Task: estimate the PBE result for MoSi2-type ZnTi₂ (space group I4/mmm).
Answer: elastic constant C13 106.7 GPa, elastic constant C33 126.9 GPa, elastic constant C44 113.1 GPa, Drude plasma energy (mean over directions) 3.861 eV, Drude plasma energy (in the basal plane) 3.901 eV and Drude plasma energy (along c) 3.778 eV

Task: estimate the PBEsol result for PtAu (space group R-3m).
Answer: elastic constant C13 180.9 GPa, elastic constant C33 312.0 GPa, elastic constant C44 34.61 GPa, Poisson's ratio (Hill average) 0.392, longitudinal speed of sound in a polycrystal 3.842 km/s and transverse speed of sound in a polycrystal 1.618 km/s

Q: What does GFN1-xTB (tight binding) give for Mo4S3Se4Te (space group P3m1) (remark: doubtful: it relaxed to a cell whose proportions differ from the given one's by over 8%)?
A: The elastic constant C13 is 13.90 GPa, the elastic constant C33 is 91.80 GPa, the elastic constant C44 is 9.04 GPa and the Poisson's ratio (Hill average) is 0.277.

Q: What does r2SCAN give for rhombohedral ZnMgGe₂O₆ (space group R3)?
A: The elastic constant C13 is 91.91 GPa, the elastic constant C33 is 293.9 GPa, the elastic constant C44 is 61.71 GPa, the Poisson's ratio (Hill average) is 0.298, the longitudinal speed of sound in a polycrystal is 7.398 km/s and the transverse speed of sound in a polycrystal is 3.971 km/s.

Task: estimate the PBE+D3 result for rhombohedral Al₂PAs (space group R3m).
Answer: elastic constant C13 38.05 GPa, elastic constant C33 155.0 GPa, elastic constant C44 39.26 GPa, Poisson's ratio (Hill average) 0.257, Vickers hardness (empirical estimate) 6.724 GPa and longitudinal speed of sound in a polycrystal 6.699 km/s

Task: estimate the PBEsol result for trigonal BeCd₂S₂Se (space group P3m1).
Answer: elastic constant C13 46.54 GPa, elastic constant C33 135.5 GPa and elastic constant C44 15.43 GPa

Q: What does PBEsol give for tetragonal InCuPb₂ (space group P4/mmm)?
A: The elastic constant C13 is 51.04 GPa, the elastic constant C33 is 65.40 GPa, the elastic constant C44 is 14.31 GPa, the Drude plasma energy (mean over directions) is 8.027 eV, the Drude plasma energy (in the basal plane) is 7.832 eV and the Drude plasma energy (along c) is 8.404 eV.

Task: estimate the PBEsol result for Al2AsSb (space group P-4m2).
Answer: elastic constant C13 46.62 GPa, elastic constant C33 92.37 GPa, elastic constant C44 42.46 GPa, Poisson's ratio (Hill average) 0.272, Vickers hardness (empirical estimate) 5.040 GPa and longitudinal speed of sound in a polycrystal 5.150 km/s